At the DFT-PBEsol level, Al4As3Sb [Cm] (remark: doubtful) shows an ε_s of 12.2.

At the DFT-PBE level, BePdF6 [R-3] shows a m_h* (harmonic average over directions) of 3.164 m₀.

At the rev-vdW-DF2 level, As2Te2S [R3m] (remark: without LO-TO splitting) shows a top zone-centre optical mode of 216 cm⁻¹.

According to DFT-PBEsol, Sn2CuAuNi4 [R-3m] (remark: doubtful) has a unit-cell parameter c of 20.93 Å.